DFT results

Formula, System, Method, Remark, Energy of the molecule beside the bond before it reacts (relative to the free gas and the empty glass) [eV]
Ta₂O₅ (amorphous), "reaction Ta-O + H2S → Ta-SH + H-O of one molecule with one Ta-O bond, site selected as typical, Ta–O distance 1.9 Å, first shell of 6 O for the attacked Ta and 2 Ta for the leaving O, Ta–O–Ta = 141°", r²SCAN+rVV10, not checked against measurements; a learned potential made the glass; other bonds change too; the search is unsure in glasses with a metal, 1.68
p-OSG (SiCOH) with 2 CH3 per 3 Si (cell composition Si₂₇C₁₈O₄₅H₅₄), "reaction Si-CH3 + HBr → Si-Br + CH4 of one molecule with one Si-CH3 bond, for one representative 1.84 Å Si–C bond, attacked Si coordinated by 3 O and 1 C, leaving C by 3 H and 1 Si, at 110°, 111° and 111° to the breaking bond", PBE0-D3(BJ) on r²SCAN+rVV10 geometries, not checked against measurements; the glass is a bond-switching model, -0.41
InGaZnO₄ (amorphous), "reaction Zn-O + NH3 → Zn-NH2 + H-O of one molecule with one Zn-O bond, at one 1.97 Å bond picked for a low transition state, with the attacked Zn bonded to 5 O, and the leaving O to 2 Zn, 1 Ga and 1 In at angles of 91°, 104° and 148° to the bond", r²SCAN on r²SCAN+rVV10 geometries, not checked against measurements; a learned potential made the glass; other bonds change too; the search is unsure in glasses with a metal; includes a lasting rearrangement of the glass, -0.37
"a-SiOC (9 at.% C, H-free, Si₄₂C₁₀O₆₄ supercell)", "reaction Si-C + HCl → Si-Cl + H-C of one molecule with one Si-C bond, r(Si–C) = 1.97 Å, one bond selected for low ETS, attacked Si CN = 2 (O) + 2 (C), leaving C CN = 4 (Si), θ(Si–C–Si) = 84°/104°/129° to this bond", PBE0-D3(BJ) on r²SCAN+rVV10 geometries, not checked against measurements; the glass is a bond-switching model, -0.30
amorphous Hf2Si2O5N2, "reaction Hf-O + H2 → Hf-H + H-O of one molecule with one Hf-O bond, at one 2.17 Å bond picked as typical, with the attacked Hf bonded to 6 O and 1 N, and the leaving O to 1 Si and 2 Hf at angles of 98° and 121° to the bond", r²SCAN+rVV10, not checked against measurements; a learned potential made the glass; the search is unsure in glasses with a metal, 0.27
"a-SiOₓ (x = 1.5, Si₄₄O₆₆ model)", "reaction Si-Si + H2 → Si-H + H-Si of one molecule with one Si-Si bond, for cleavage of one 2.36 Å bond chosen for its low TS energy, with attack on Si bound to 2 O and 2 Si, the leaving-group Si joined to 2 O and 2 Si at 97°, 115° and 117° to the cleaved bond", r²SCAN+rVV10, not checked against measurements; the glass is a bond-switching model, 0.33
borophosphosilicate glass (BPSG) with 3 B and 2 P atoms per 14 Si atoms (Si₂₈B₆P₄O₇₅ cell), "reaction Si-O + HBr → Si-Br + H-O of one molecule with one Si-O bond, single site chosen for a low-energy product: bond length 1.6 Å, Si under attack bound to 4 O, departing O bound to 1 B and 1 Si with a bond angle of 140°", PBE0-D3(BJ) on r²SCAN+rVV10 geometries, not checked against measurements; the glass is a bond-switching model, -0.30
amorphous ZrO2, "reaction Zr-O + CH3OH → Zr-OCH3 + H-O of one molecule with one Zr-O bond, at one 2.02 Å bond picked for a low transition state, with the attacked Zr bonded to 6 O, and the leaving O to 3 Zr at angles of 130° and 132° to the bond", rev-vdW-DF2 on r²SCAN+rVV10 geometries, not checked against measurements; a learned potential made the glass; other bonds change too; the search is unsure in glasses with a metal, 0.50
GeO₂ (amorphous), "reaction Ge-O + HCl → Ge-Cl + H-O of one molecule with one Ge-O bond, one scissile bond of 1.75 Å selected for a low-lying transition state, with 4 O around the target Ge and 2 Ge around the leaving O, whose other bond is at 128° to it", r²SCAN on r²SCAN+rVV10 geometries, not checked against measurements; a learned potential made the glass, -0.25
Al₂SiO₅ (amorphous), "reaction Al-O + HCl → Al-Cl + H-O of one molecule with one Al-O bond, for cleavage of one 1.92 Å bond selected for a low transition-state energy, where the attacked Al has 5 O neighbors and the departing O has 3 Al neighbors, with angles of 124° and 127° to the bond at that O", PBE0-D3(BJ) on r²SCAN+rVV10 geometries, not checked against measurements; a learned potential made the glass; the search is unsure in glasses with a metal, -0.61
organosilica glass (SiCOH) with Si:CH3 = 3:1 (model composition Si₃₀C₁₀O₅₅H₃₀), "reaction Si-CH3 + HBr → Si-Br + CH4 of one molecule with one Si-CH3 bond, for one representative 1.83 Å Si–C bond, attacked Si coordinated by 3 O and 1 C, leaving C by 3 H and 1 Si, at 110°, 111° and 111° to the breaking bond", rev-vdW-DF2 on r²SCAN+rVV10 geometries, not checked against measurements; the glass is a bond-switching model, -0.10
Si₂N₂O (amorphous), "reaction Si-N + HCl → Si-Cl + H-N of one molecule with one Si-N bond, one 1.73 Å bond picked for low TS energy and forming Si–N–Si angles of 93° and 156°, with 1 O and 3 N on the attacked Si and 3 Si on the leaving N", r²SCAN on r²SCAN+rVV10 geometries, not checked against measurements; a learned potential made the glass, 0.64